Calculated properties

Within r2SCAN meta-GGA, the Σ89 (13 3 0)[001] symmetric tilt grain boundary in bcc Mo is found to have a shortest Mo-Mo contact of 2.51 angstrom. the boundary in a bicrystal of WC-type MoP twinned on (42-61) was studied in r2SCAN meta-GGA, where its shortest Mo-Mo contact equals 2.69 angstrom, its minimum Mo–P separation equals 2.23 angstrom and its shortest P-P contact equals 2.61 angstrom.